DFT results

BaZnAsF (1 0 0) surface (P4/nmm), thickness t = 8.4 Å
functional: PBE
electron affinity χ: 2.6 eV

HfTiSSe3 (C2/m)
functional: rev-vdW-DF2
ΔHf: -1.3 eV/atom